Calculated properties

PBEsol run on niobium metal (Im-3m, No. 229), substitutional In on the Nb site at the 1/2⟨111⟩ edge dislocation, Burgers vector 1/2⟨111⟩, line along ⟨112⟩, glide plane (110), one defect per 8.0 Å of line finished: nearest-neighbor distance of In in the bulk = 2.92 angstrom, Lowdin charge of In, bulk = -0.77 e
r²SCAN run on InP (F-43m), In on P's site at the P core of the 90° Shockley partial, Burgers vector 1/6⟨112⟩, line along ⟨110⟩, glide plane (111), core structure: glide set, with the double-period reconstruction, one defect per 16.7 Å of line finished: shortest interatomic distance to In at the core in charge state 0 = 2.55 angstrom, net atomic charge of In at the dislocation core from Löwdin population analysis, charge state 0 = 0.03 e, separation between the most favourable binding site and the centre of the dislocation core in charge state 0 = 1.3 angstrom, Voronoi excess volume, before segregation, of its most favourable core site at charge 0 = -5.8 %